compound	space group	case	theory	remark	isotropic component of the tin-119 hyperfine tensor [MHz]	A_dip(¹¹⁹Sn) (A∥ = A_iso + 2A_dip) [MHz]
rutile SnO2	P42/mnm	Nb on Sn's site next to a vacancy of Sn, charge -2, spin 1/2, about C1 symmetry, nucleus: Sn with 6 O at 2.02 to 2.07 Å, 2.06 Å from the atom with the most spin	HSE06	the isotropic part lacks core polarization	250	5.30
wurtzite GaN	-	Ca_Ga–Sn_Ga complex, charge +1, spin 1/2, about C1 symmetry, nucleus: Sn with 4 N at 2.00 to 2.05 Å, part of the defect, 4.9 Å from the atom with the most spin	PBEsol on HSE06 geometries	rough, as it's sensitive to the k-mesh; the isotropic part lacks core polarization	5.14	-0.09